Calculated properties

* Si₂V (space group Fddd): DFT-HSE06 lowest q = 0 optical phonon frequency ν_opt (minus sign if imaginary) 213.9 cm⁻¹
* β-Ge₂Mo, +0.8% uniaxial strain along [001]: SevenNet-0 (machine-learned potential) lowest q = 0 optical phonon frequency ν_opt (minus sign if imaginary) 60.42 cm⁻¹